K3ScTa2O9 (P-3m1, No. 164)
functional: HSE
density of electronic states g(E) within roughly 0.4 eV on either side of the Fermi level: 0.450 states/eV per atom

La2IrGe, (100) slab, thickness: approx. 11 Å, indexing: ordered cell, substitution: Y for outermost La
functional: vdW-DF3-opt2
density of electronic states g(E) within roughly 0.2 eV on either side of the Fermi level: 0.969 states/eV per atom

PdAg2F5 (C2/c, No. 15)
functional: HSE
theoretical bandgap energy: 0.0 eV

Nb2MoSe2Te4 (P3m1), Cl substituting for Se (site 1 of 2), 1 in 8
functional: LDA
remark: doubtful: the cells may differ in a second way, such as a distortion that only some of them made, so their differences needn't come from the stated change
density of electronic states g(E) within roughly 0.4 eV on either side of the Fermi level: 0.740 states/eV per atom

Mg3CdO4 (Cmmm), Ga substituting for Cd, 1 in 4
functional: r²SCAN
substitution energy: 0.7 eV

SrV2O5 (P21/m), neutral O vacancy (next to 1 V), 32-atom cell
functional: r²SCAN
average outward displacement of the defect's nearest neighbors: 0.310 Å
largest displacement of a host atom: 0.311 Å

MnFe2Ge3 (Cmmm, No. 65)
functional: BEEF-vdW
density of electronic states g(E) within roughly 0.4 eV on either side of the Fermi level: 0.683 states/eV per atom
spin polarization ratio near the Fermi energy: -35.40 %
maximum spin magnetic moment on a single atom: 2.073 μB

ilmenite-type zinc metastannate, W at the Zn position (W_Zn), 1 of 8 replaced
functional: LDA
total spin moment per cell: 1.927 μB
maximum spin magnetic moment on a single atom: 1.244 μB